Q: What does LAK with a full core hole on r²SCAN geometries give for an O atom (of a hydroxyl; neighbours Ga at 1.93 Å (which has 4 O), Zn at 2.18 Å (4 O); H at 0.975 Å; 0.98 Å from the defect) at interstitial H (charge +1; as a hydroxyl; nearest metals Ga at 2.4 Å, Zn at 2.5 Å, Zn at 2.7 Å, Zn at 2.7 Å and Zn at 3.2 Å) in low-density non-crystalline InGaZnO$_{4}$ (mass density 4.75 g/cm³) (convolved with a 1 eV broadening function, energies calibrated on the observed peak of ZnO) (remark: such values missed their lab check; a learned potential made the glass)?
A: The E$_{onset}$ (O K-edge, σ = 0.25 Mb) is 533.43 eV, the centroid energy of the O K-edge absorption spectrum between 528 and 548 eV is 538.88 eV, the photon energy of the 1st of 2 absorption maxima at the oxygen K edge is 535.3 eV and the hν at the 2nd of 2 O K-edge absorption maxima is 538.4 eV.

Task: estimate the r2SCAN result for P replacing Si paired with a vacancy on the O sublattice (PSi–VO) in low quartz (SiO$_{2}$) (most favourable atomic arrangement for each defect charge) (remark: the supercell may bias an open shell's anisotropy; not checked against measurements).
Answer: formation energy sensitivity to equibiaxial tensile strain in the (001) plane for the defect with charge 0, ∂E$_{form}$/∂ε 57 meV/%, strain derivative of the defect formation energy for uniaxial stress along [100] (tensile strain positive), charge state 0, minimum over defect orientations 14 meV/% and dE_f/dε for uniaxial stress ∥ [100] (ε > 0 in tension, q = 0, max. over orientations) 39 meV/%